- ordered MgPt$_5$As$_{1.5}$P$_{0.5}$ in C2, No. 5: HSE06 (remark: doubtful: it relaxed to a cell whose proportions differ from the given one's by over 8%) formation energy -0.5 eV per atom
- MnS$_2$Se$_4$Ta$_2$ in P3m1, No. 156: r²SCAN+rVV10 (remark: doubtful: the cells may be in different spin or electronic states, so their differences needn't come from the stated change) magnetic moment 0.5 μB per atom
- Al$_4$Ge$_2$NiY in R$\bar{3}$m, No. 166: PET-OMat-S (machine-learned potential) formation energy -0.5 eV per atom
- ordered Hf$_{0.5}$Zr$_{0.5}$N in C2/m, No. 12, (001) in-plane biaxial strain of +1%, no out-of-plane cell relaxation: r2SCAN computed band gap 0.0 eV
- PdIn in Pm-3m: GW (G0W0 from PBE) density of states within about 0.2 eV of the Fermi level 0.354 states/eV per atom, mean Fermi velocity 10.39 10⁵ m/s
- CoGaO$_6$Sr in P$\bar{3}$1c, No. 163: r2SCAN largest spin moment on one atom 1.392 μB
- Fe2C in I4/mcm, at 12 GPa: BEEF-vdW volume 9 Å³ per atom
- CuFePb in P4/nmm, No. 129: PET-OMat-S (machine-learned potential) volume 17 Å³ per atom
- Cu$_2$LaLuO$_6$ in R32, No. 155: SCAN (remark: doubtful: it includes the strain energy of another functional's geometry) formation energy -2.3 eV per atom
- ordered Al$_2$Se$_2$Te$_{0.5}$S$_{0.5}$ in Pmm2, No. 25, ε$_{biax}$ = +1.5% in the (100) plane: GW (G0W0 from r²SCAN) computed band gap 3.9 eV
- B$_2$InP$_2$Sb in P3m1, No. 156: PET-OMAD-S (machine-learned potential) bulk modulus 91 GPa
- demicheleite-(Br) (BiSBr) in Pnma, +1.2% biaxial strain in the (010) plane: rev-vdW-DF2 (remark: doubtful) hole mass (harmonic mean over directions) 1.029 m_e
- PbGe2Si5 in Pmm2, -1.2% uniaxial strain along [001]: PBEsol volume 23 Å³ per atom
- CuLaP in P6$_3$/mmc, No. 194: PET-OMAD-S (machine-learned potential) (remark: without LO-TO splitting) highest zone-center phonon 319 cm⁻¹
- AgRhGeS4 in Imma: WC (remark: doubtful) electron effective mass 0.32 electron masses
- L12 Cu$_3$Pt, +3% [110] uniaxial strain: rVV10 (remark: doubtful) mean Fermi velocity 5.272 10⁵ m/s